DFT results

According to r²SCAN+U, Fe5F18 (P-31m) (temperature: 300) has a four-phonon scattering fraction for heat-carrying modes at 300 K from the Boltzmann transport equation with r2SCAN+U of 15.4 % and a mean free path at which the normalized cumulative κ_ph reaches 0.5 at 300 K in r²SCAN+U BTE calculations of 31.0 nm.
According to r²SCAN+U, NiPd4O5 (P42/m) (temperature: 300) has a four-phonon scattering fraction for heat-carrying modes at 300 K from the Boltzmann transport equation with r2SCAN+U of 10.0 % and a mean free path at which the normalized cumulative κ_ph reaches 0.5 at 300 K in r²SCAN+U BTE calculations of 169.0 nm.
According to r²SCAN+U, Mg4NiO5 (I4/mmm) (temperature: 300) has a four-phonon scattering fraction for heat-carrying modes at 300 K from the Boltzmann transport equation with r2SCAN+U of 6.3 %, a mean free path at which the normalized cumulative κ_ph reaches 0.5 at 300 K in r²SCAN+U BTE calculations of 79.0 nm and an enhancement of lattice thermal conductivity by isotopic purification at 300 K (r2SCAN+U) of 6.7 %.
According to r²SCAN+U, NaFePtO4 (P2/m) (temperature: 300) has a four-phonon scattering fraction for heat-carrying modes at 300 K from the Boltzmann transport equation with r2SCAN+U of 9.4 % and a mean free path at which the normalized cumulative κ_ph reaches 0.5 at 300 K in r²SCAN+U BTE calculations of 37.9 nm.
At the r²SCAN+U level, GeO6W2 (P42/mnm) (temperature: 300) shows a four-phonon scattering fraction for heat-carrying modes at 300 K from the Boltzmann transport equation with r2SCAN+U of 3.6 % and a mean free path at which the normalized cumulative κ_ph reaches 0.5 at 300 K in r²SCAN+U BTE calculations of 45.0 nm.
At the r²SCAN+U level, FeMgO12V4 (C2/c) (temperature: 300) shows a four-phonon scattering fraction for heat-carrying modes at 300 K from the Boltzmann transport equation with r2SCAN+U of 36.0 % and a mean free path at which the normalized cumulative κ_ph reaches 0.5 at 300 K in r²SCAN+U BTE calculations of 4.8 nm.
According to r²SCAN+U, MnPtRh2O6 (R3) (temperature: 300) has a four-phonon scattering fraction for heat-carrying modes at 300 K from the Boltzmann transport equation with r2SCAN+U of 2.7 % and a mean free path at which the normalized cumulative κ_ph reaches 0.5 at 300 K in r²SCAN+U BTE calculations of 121.8 nm.
At the r²SCAN+U+rVV10 level, Cl14Co7O12Si6 (P-3) (temperature: 300) shows a four-phonon scattering fraction for heat-carrying modes at 300 K from the Boltzmann transport equation with r2SCAN+U of 8.7 % and a mean free path at which the normalized cumulative κ_ph reaches 0.5 at 300 K in r²SCAN+U BTE calculations of 28.2 nm.
According to r²SCAN+U, Cu5V2O8 (P-1) (temperature: 300) has a four-phonon scattering fraction for heat-carrying modes at 300 K from the Boltzmann transport equation with r2SCAN+U of 24.5 % and a mean free path at which the normalized cumulative κ_ph reaches 0.5 at 300 K in r²SCAN+U BTE calculations of 8.6 nm.
At the r²SCAN+U level, AgO12Pb2V3Zn2 (I41/acd) (temperature: 300) shows a four-phonon scattering fraction for heat-carrying modes at 300 K from the Boltzmann transport equation with r2SCAN+U of 13.0 % and a mean free path at which the normalized cumulative κ_ph reaches 0.5 at 300 K in r²SCAN+U BTE calculations of 4.1 nm.
According to r²SCAN+U+rVV10, AlF6Mo (R32) has a four-phonon scattering fraction for heat-carrying modes at 300 K from the Boltzmann transport equation with r2SCAN+U of 8.2 % and a mean free path at which the normalized cumulative κ_ph reaches 0.5 at 300 K in r²SCAN+U BTE calculations of 35.7 nm.
At the r²SCAN+U level, MgFeV2O7 (Cc) (temperature: 300) shows a four-phonon scattering fraction for heat-carrying modes at 300 K from the Boltzmann transport equation with r2SCAN+U of 28.9 % and a mean free path at which the normalized cumulative κ_ph reaches 0.5 at 300 K in r²SCAN+U BTE calculations of 21.4 nm.
At the r²SCAN+U level, OV (P63/mmc) (temperature: 300) shows a four-phonon scattering fraction for heat-carrying modes at 300 K from the Boltzmann transport equation with r2SCAN+U of 8.4 % and a mean free path at which the normalized cumulative κ_ph reaches 0.5 at 300 K in r²SCAN+U BTE calculations of 117.4 nm.
At the r²SCAN+U level, ordered W0.5Mo0.5O2 (Cmmm) (temperature: 300) shows a four-phonon scattering fraction for heat-carrying modes at 300 K from the Boltzmann transport equation with r2SCAN+U of 3.2 % and a mean free path at which the normalized cumulative κ_ph reaches 0.5 at 300 K in r²SCAN+U BTE calculations of 72.4 nm.
According to r²SCAN+U, O6Pt2Ti (Pbcn) has a four-phonon scattering fraction for heat-carrying modes at 300 K from the Boltzmann transport equation with r2SCAN+U of 2.5 % and a κ_L/CLTE ratio at T = 300 K calculated with r2SCAN+U of 6.50 MW/m.
At the r²SCAN+U level, CdFe2F6 (P42/mnm) (temperature: 300, grain: 50) shows a four-phonon scattering fraction for heat-carrying modes at 300 K from the Boltzmann transport equation with r2SCAN+U of 19.1 %, a mean free path at which the normalized cumulative κ_ph reaches 0.5 at 300 K in r²SCAN+U BTE calculations of 11.0 nm and a ratio of polycrystalline (50 nm grains) to single-crystal lattice thermal conductivity at 300 K in r2SCAN+U of 75 %.
At the r²SCAN+U level, CaO5V2 (Pmmn) (temperature: 300) shows a four-phonon scattering fraction for heat-carrying modes at 300 K from the Boltzmann transport equation with r2SCAN+U of 7.4 % and a mean free path at which the normalized cumulative κ_ph reaches 0.5 at 300 K in r²SCAN+U BTE calculations of 13.3 nm.
According to r²SCAN+U, Ag2As3BiNi2O12 (I41/acd) (temperature: 300) has a four-phonon scattering fraction for heat-carrying modes at 300 K from the Boltzmann transport equation with r2SCAN+U of 10.6 % and a mean free path at which the normalized cumulative κ_ph reaches 0.5 at 300 K in r²SCAN+U BTE calculations of 25.0 nm.
At the r²SCAN+U+rVV10 level, CdI2-type CoO2 shows a four-phonon scattering fraction for heat-carrying modes at 300 K from the Boltzmann transport equation with r2SCAN+U of 5.0 % and a mean free path at which the normalized cumulative κ_ph reaches 0.5 at 300 K in r²SCAN+U BTE calculations of 106.5 nm.
At the r²SCAN+U level, Au3NiO6 (P3121) (temperature: 300, grain: 50) shows a four-phonon scattering fraction for heat-carrying modes at 300 K from the Boltzmann transport equation with r2SCAN+U of 3.7 %, a mean free path at which the normalized cumulative κ_ph reaches 0.5 at 300 K in r²SCAN+U BTE calculations of 93.9 nm and a ratio of polycrystalline (50 nm grains) to single-crystal lattice thermal conductivity at 300 K in r2SCAN+U of 39 %.
According to r²SCAN+U, F4LiOW (P4/n) (temperature: 300) has a four-phonon scattering fraction for heat-carrying modes at 300 K from the Boltzmann transport equation with r2SCAN+U of 25.9 % and a mean free path at which the normalized cumulative κ_ph reaches 0.5 at 300 K in r²SCAN+U BTE calculations of 6.3 nm.
According to r²SCAN+U, GaMoO3 (P63/mmc) (temperature: 300, grain: 20) has a four-phonon scattering fraction for heat-carrying modes at 300 K from the Boltzmann transport equation with r2SCAN+U of 8.1 % and a mean free path at which the normalized cumulative κ_ph reaches 0.5 at 300 K in r²SCAN+U BTE calculations of 220.6 nm.
According to r²SCAN+U, CaCo5O10 (C2/c) (temperature: 300) has a four-phonon scattering fraction for heat-carrying modes at 300 K from the Boltzmann transport equation with r2SCAN+U of 4.0 % and a mean free path at which the normalized cumulative κ_ph reaches 0.5 at 300 K in r²SCAN+U BTE calculations of 38.5 nm.
At the r²SCAN+U level, Cs7TlNi8Cr12O48 (R3) (temperature: 300) shows a four-phonon scattering fraction for heat-carrying modes at 300 K from the Boltzmann transport equation with r2SCAN+U of 17.2 % and a mean free path at which the normalized cumulative κ_ph reaches 0.5 at 300 K in r²SCAN+U BTE calculations of 37.0 nm.
According to r²SCAN+U, AgNi2O12Pb2V3 (I41/acd) (temperature: 300) has a four-phonon scattering fraction for heat-carrying modes at 300 K from the Boltzmann transport equation with r2SCAN+U of 15.0 % and a mean free path at which the normalized cumulative κ_ph reaches 0.5 at 300 K in r²SCAN+U BTE calculations of 9.6 nm.
According to r²SCAN+U, CrF6Fe (R-3) (temperature: 300) has a four-phonon scattering fraction for heat-carrying modes at 300 K from the Boltzmann transport equation with r2SCAN+U of 8.0 % and a mean free path at which the normalized cumulative κ_ph reaches 0.5 at 300 K in r²SCAN+U BTE calculations of 24.7 nm.
At the r²SCAN+U level, MoO4Ta (P2/c) (temperature: 300) shows a four-phonon scattering fraction for heat-carrying modes at 300 K from the Boltzmann transport equation with r2SCAN+U of 3.3 % and a mean free path at which the normalized cumulative κ_ph reaches 0.5 at 300 K in r²SCAN+U BTE calculations of 93.0 nm.
According to r²SCAN+U, Ni17O24Se2Zn (R-3m) (temperature: 300) has a four-phonon scattering fraction for heat-carrying modes at 300 K from the Boltzmann transport equation with r2SCAN+U of 2.6 % and a mean free path at which the normalized cumulative κ_ph reaches 0.5 at 300 K in r²SCAN+U BTE calculations of 60.0 nm.
At the r²SCAN+U level, rock-salt NiO (temperature: 300) shows a four-phonon scattering fraction for heat-carrying modes at 300 K from the Boltzmann transport equation with r2SCAN+U of 9.0 %, a mean free path at which the normalized cumulative κ_ph reaches 0.5 at 300 K in r²SCAN+U BTE calculations of 161.1 nm and an enhancement of lattice thermal conductivity by isotopic purification at 300 K (r2SCAN+U) of 4.0 %.
At the r²SCAN+U level, MgNiPt2O6 (R3) (temperature: 300) shows a four-phonon scattering fraction for heat-carrying modes at 300 K from the Boltzmann transport equation with r2SCAN+U of 2.2 % and a mean free path at which the normalized cumulative κ_ph reaches 0.5 at 300 K in r²SCAN+U BTE calculations of 162.8 nm.
At the r²SCAN+U level, HfO4V (Pca21) (temperature: 300) shows a four-phonon scattering fraction for heat-carrying modes at 300 K from the Boltzmann transport equation with r2SCAN+U of 5.0 % and a mean free path at which the normalized cumulative κ_ph reaches 0.5 at 300 K in r²SCAN+U BTE calculations of 15.3 nm.
According to r²SCAN+U, AlMoO3 (R3m) (temperature: 300) has a four-phonon scattering fraction for heat-carrying modes at 300 K from the Boltzmann transport equation with r2SCAN+U of 7.8 % and a mean free path at which the normalized cumulative κ_ph reaches 0.5 at 300 K in r²SCAN+U BTE calculations of 85.8 nm.